[scalar-relativistic r2SCAN] two-atom system of uncharged Os and Tl in free space, lowest electronic state found, head-on collision, vs. center-of-mass energy (remark: not checked against measurements): distance of closest approach (at 300 eV) = 1.035 Å, distance of closest approach (at 1000 eV) = 0.788 Å, distance of closest approach (at 3000 eV) = 0.594 Å
[scalar-relativistic CCSD(T)] an isolated pair of neutral Fe and Y atoms, lowest electronic state found, head-on collision, by centre-of-mass energy (remark: not checked against measurements; less sure, as one determinant describes the pair poorly): distance of closest approach (at 10 eV) = 1.412 Å